low-density a-InGaZnO4 model with ρ = 5.53 g·cm⁻³, In atom (neighbours O at 2.14, 2.15, 2.18, 2.25 and 2.31 Å; nearest metal Ga at 3.13 Å; 2.06 Å from the defect) at an O vacancy with one H 2.1 Å away (charge 0; as H on metal; the missing O was bonded to 2 In and 1 Zn; the metals nearest to the vacant site are In at 2.1 Å, In at 2.1 Å, Zn at 2.4 Å, Zn at 3.6 Å and Zn at 3.6 Å); LAK on r²SCAN geometries (remark: a learned potential made the glass; the structure isn't a minimum in HSE06; it may ionize in a larger cell; this form is never the stable one in HSE06); s-projected atomic spin population (PAW sphere): 0.049 electrons; p component of the local spin magnetization in the PAW sphere: 0.033 electrons; d-projected spin population within the atomic PAW sphere: 0.005 electrons
amorphous In-Ga-Zn oxide (In:Ga:Zn = 2:3:1), Zn atom (neighbours O at 1.97, 2.01, 2.02 and 2.24 Å; nearest metal Ga at 2.97 Å; 2.05 Å from the defect) at an O vacancy holding one H (charge 0; as H on metal; the missing O was bonded to 1 In, 2 Ga and 1 Zn; nearest metals Ga at 1.9 Å, Zn at 2.1 Å, Ga at 2.5 Å, In at 2.7 Å and Ga at 3.3 Å); DFT-r2SCAN (remark: a learned potential made the glass; it may ionize in a larger cell; this form is never the stable one in HSE06); s-projected atomic spin population (PAW sphere): 0.033 electrons; p component of the local spin magnetization in the PAW sphere: 0.024 electrons; d-projected spin population within the atomic PAW sphere: 0.005 electrons